Simulation summary

Ar jump for entry 15 (2.34 Å Si–Si bond, 138° Si–O–Si bridge) of the model A Si(001)–SiO2 interface, following C (in place of Si⁰), Si²⁺ and O in that order | HSE06 (VASP, on relaxed structures) | defect formation energy relative to the atom in c-Si: -5.03 eV | diffusion barrier: 0.236 eV